Computed values

Compound	Space group	Case	Theory	Remark	Result	experimental value
Dy3Al5O12	Ia-3d	-	HSE06+D3	4f levels left out	theoretical bandgap 6.26 eV	-
CrTe5	P2/m	-	r2SCAN+rVV10	with spin-orbit coupling	decomposition energy (negative if stable) 52 meV/atom	-
zinc-blende ZnS	-	-	HSE06+D3	-	theoretical minimum vertical gap between the valence and conduction bands 3.46 eV; D_calc 4.20 g/cm^3; decomposition energy (negative if stable) -541 meV/atom	band gap 3.8 eV (cubic, single crystal), density 4 g/cm³ (sphalerite, specific gravity)
La3ScO6	Ia-3	-	r2SCAN	-	heat of formation -3.64 eV/atom	-
Mg7GeSb8F40	P1, No. 1	-	HSE06	-	theoretical bandgap 5.39 eV	-
CsYF4	Cmcm	-	r2SCAN	-	bulk modulus B0 34 GPa	-
Nb5Ga2Sn	Fmmm, No. 69	-	r2SCAN	-	bulk modulus B0 172 GPa	-
Ba3SrSi8O8N8	P1	interstitial Au	the study of a defect (r2SCAN, against HSE06's band edges)	-	E_f(defect) at EF = (EV + EC)/2 for the most favorable chemical potentials 3.80 eV; formation energy of interstitial Au at mid-gap, referenced to elemental Au 3.74 eV	-
Sc9In3N2	P-3m1, No. 164	-	r2SCAN+rVV10	-	D_calc 4.81 g/cm^3; decomposition energy (negative if stable) 30 meV/atom; cohesive energy 4.98 eV/atom; density of states at the Fermi level 0.66 per eV per atom	-
YMn15Ni16	Fm-3m	-	r2SCAN	-	atomic volume 12.9 Å³/atom	-
Rb4ZrSe4	P42/nmc	-	r2SCAN+rVV10	-	modulus of elasticity in shear 6 GPa; E 17 GPa	-
Sc3TeS	Pnma, No. 62	-	r2SCAN	-	atomic volume 20.9 Å³/atom	-
Ag2MgSiS4	I-42m	-	derived from a search for surface states (r2SCAN+rVV10)	-	surface-to-bulk band gap ratio (semilocal DFT) 100 %	-
Li7Ba2	C2/m, No. 12	ISPIN = 1	r2SCAN+rVV10	-	atomic volume 31.3 Å³/atom	-
MgHgTe2	I-42d, No. 122	-	HSE06	-	theoretical bandgap 1.56 eV	-
layered perovskite Sr2RuO4	I4/mmm	(001) surface	r2SCAN	-	workfunction 2.39 eV	-
lead metagermanate	R-3, No. 148	neutral germanium vacancy	r2SCAN	-	vacancy-induced change in total magnetic moment 0.00 μ_B	-
BaMg2P2	P-3m1	-	r2SCAN	-	magnetic moment 0.00 μ_B/atom	-
Sc5S6	C2/m	(10-1) surface	r2SCAN	-	specific surface energy 0.62 J/m^2	-
Y6In3O	Cmc2_1, No. 36	-	r2SCAN	-	D_calc 5.43 g/cm^3; decomposition energy (negative if stable) 105 meV/atom; cohesive energy 4.46 eV/atom; density of states at the Fermi level 0.51 per eV per atom	-
AlSiCN	P3m1	-	PBEsol	-	theoretical bandgap 3.26 eV	-
Co7RhPd24	Pm-3m, No. 221	-	r2SCAN	-	atomic volume 14.3 Å³/atom	-
tristrontium diphosphide	R-3, No. 148	-	HSE06	-	magnetic moment 0.00 μ_B/atom	-
Nd2Mn3CuGe4	P-4m2, No. 115	-	r2SCAN	4f moments left out	maximum on-site magnetic moment 3.68 μ_B; net magnetization 0.00 T; abs((N_↑ − N_↓)/(N_↑ + N_↓)) at EF 0.00 %; energetic preference for ferromagnetism over the lowest-lying alternative ordering -16 meV per magnetic atom	-